PBEsol run on CuGeO3, Cr on the Cu site (CrCu) in a sheet, 1/6 substitution (remark: doubtful: differences from other cells or methods may come from unequal k-meshes, smearings or other settings) finished: highest spin magnetic moment among all atomic sites = 2.466 μ_B
PBEsol run on ScHf3N2 in P-3m1, neutral H interstitial, 36-atom cell finished: density of states within about 0.4 eV of the Fermi energy = 0.679 states/eV per atom
r2SCAN run on Fe5Pt3PdNi in P4mm, (110) surface, 3.8 Å film finished: DOS spin polarization near EF = -60.88 %, highest spin magnetic moment among all atomic sites = 3.426 μ_B
optB88-vdW run on HfTiTe4 in P2/m finished: heat of formation = -0.82 eV per atom